DFT results

When Mg$_{2}$Si (space group Pnma, #62) (under 8 GPa) is calculated with SOGGA, the electronic density of states near the Fermi level (within about 0.4 eV) is 0.222 states/eV per atom. When V$_{11}$Mo (space group Immm, #71) (uniaxially strained by -0.75% along [010]) is calculated with LDA, the electronic density of states near the Fermi level (within about 0.4 eV) is 1.530 states/eV per atom. When MnNi14Sn (space group P4/mmm) is calculated with BEEF-vdW, the electronic density of states near the Fermi level (within about 0.4 eV) is 1.287 states/eV per atom, the spin polarisation near the Fermi level is -49.04 % and the max. atomic spin moment m$_{s}$ is 3.380 μ_B. We ran PBEsol on UCu$_{4}$Al$_{8}$ (space group I4/mmm, #139) and found that its electronic density of states near the Fermi level (within about 0.4 eV) is 0.694 states/eV per atom, its spin polarisation near the Fermi level is 50.23 % and its max. atomic spin moment m$_{s}$ is 2.193 μ_B. We ran r2SCAN+D3(BJ)-ATM on Ru$_{7}$Ge$_{3}$Si (space group P$\bar{6}$m2, #187) and found that its electronic density of states near the Fermi level (within about 0.4 eV) is 0.775 states/eV per atom, its spin polarisation near the Fermi level is -11.49 % and its max. atomic spin moment m$_{s}$ is 1.229 μ_B. We ran LDA on Ni$_{4}$B$_{3}$ (space group Pnma, #62) (under 9 GPa) and found that its electronic density of states near the Fermi level (within about 0.4 eV) is 0.335 states/eV per atom. We ran PBEsol on Pd$_{2}$AuMg (space group P4$_{2}$/mmc, #131) (+1.5% axial strain along [110] at fixed cross-section) and found that its electronic density of states near the Fermi level (within about 0.4 eV) is 0.305 states/eV per atom, its E(ε) − E(0) is 2.525 meV per atom and its σ (uniaxial, tension positive) is 3.506 GPa. We ran HSE06 on Fe$_{7}$Au$_{9}$ (space group I4/mmm, #139) (cell parameters taken from Fe$_{7}$Pd$_{9}$) and found that its electronic density of states near the Fermi level (within about 0.4 eV) is 0.391 states/eV per atom, its spin polarisation near the Fermi level is -8.45 % and its max. atomic spin moment m$_{s}$ is 3.549 μ_B. We ran N12 on Zr2Hf4TaMoGe4 (space group I4mm, no. 107) and found that its electronic density of states near the Fermi level (within about 0.4 eV) is 0.678 states/eV per atom. We ran WC on CaMnRuGe$_{2}$ (space group I$\bar{4}$m2, #119) (parallel magnetic moments) and found that its electronic density of states near the Fermi level (within about 0.4 eV) is 0.510 states/eV per atom, its spin polarisation near the Fermi level is -9.37 % and its max. atomic spin moment m$_{s}$ is 2.628 μ_B. When Ta2Nb2SiP7 (space group P1) is calculated with PBEsol, the electronic density of states near the Fermi level (within about 0.4 eV) is 0.310 states/eV per atom. When UPd2Si2 (space group #139) (+3.6% isotropic strain within the (001) plane) is calculated with LDA, the electronic density of states near the Fermi level (within about 0.4 eV) is 1.611 states/eV per atom, the E(ε) − E(0) is 24.25 meV per atom and the average in-plane normal stress (+ tensile, − compressive) is 5.910 GPa. When Mo2Re2S7Se (space group P3m1) is calculated with r2SCAN+D3(BJ), the electronic density of states near the Fermi level (within about 0.4 eV) is 0.481 states/eV per atom. When ReSn3S6Se2 (space group Pm) is calculated with MGGAC, the electronic density of states near the Fermi level (within about 0.4 eV) is 0.193 states/eV per atom, the spin polarisation near the Fermi level is 20.98 % and the max. atomic spin moment m$_{s}$ is 1.560 μ_B. We ran GFN1-xTB (tight binding) on WNb3S7Te (space group Pm) (at 4.5 GPa) and found that its electronic density of states near the Fermi level (within about 0.4 eV) is 0.780 states/eV per atom. We ran LDA on Ba$_{2}$CoOsO$_{6}$ (space group P4/mmm, #123) (ordered P4/mmm structure with 33% unlike-atom pairs) and found that its electronic density of states near the Fermi level (within about 0.4 eV) is 0.639 states/eV per atom, its spin polarisation near the Fermi level is -38.40 % and its max. atomic spin moment m$_{s}$ is 2.153 μ_B.